First-principles data

Within rev-vdW-DF2, the CH3CHC adsorbate on Rh(100) (remark: this method missed its lab check) is found to have an E_f (vs. CH4(g), H2(g)) of 1.84 eV.

O atom adsorbed on Ru(0001) at a CH3 precoverage of 5.9 nm⁻² (simulation cell of 1.02 nm² in the surface plane) was studied in r2SCAN+rVV10//rev-vdW-DF2 (remark: the same calculation in rev-vdW-DF2 missed its lab check on clean surfaces), where its E_f (vs. H2O(g), H2(g)) equals -0.36 eV and its shift in adsorption energy vs. the clean surface (positive if weaker) equals 0.36 eV.

Al(N(CH3)2)(CH3) adsorbed on Al-terminated D023-ZrAl3(110) was studied in r2SCAN+rVV10//rev-vdW-DF2 (remark: the same calculation in rev-vdW-DF2 missed its lab check), where its energy of formation from Al(s), CH4(g), NH3(g) and H2(g) equals 0.70 eV.

atomic H adsorbed on Ir(111) precovered with 7.8 Cl per nm² (1.03 nm² cell) was studied in r2SCAN+rVV10//rev-vdW-DF2 (remark: the same calculation in rev-vdW-DF2 missed its lab check on clean surfaces; the search may have missed a lower arrangement of the layer), where its formation energy relative to H2(g) equals -0.21 eV and its shift in adsorption energy vs. the clean surface (positive if weaker) equals 0.41 eV.

AlI2 on the Al/Cu-terminated η2-CuAl(001) surface, with a the longest and b the shortest cell axis was studied in optB88-vdW//rev-vdW-DF2 (remark: the same calculation in rev-vdW-DF2 missed its lab check; some starts fell apart, so it may be short-lived), where its formation energy referenced to solid Al and gas-phase HI and H2 equals -3.62 eV.

a C vacancy near the interface of SiO2 on the polar faces of 4H-SiC (model 3) (0.7 Å into the 4H-SiC from interface 2, the C face, (000-1), of 4H-SiC against SiO2, at a site bonded to 4 Si, Fermi level at the VBM of 4H-SiC, against graphite) was studied in r2SCAN meta-GGA (remark: one site in one model; not checked against measurements), where its defect formation energy E_f for q = +1 equals 3.22 eV, its defect formation energy E_f for q = -1 equals 6.97 eV and its defect formation energy E_f for q = -2 equals 9.60 eV.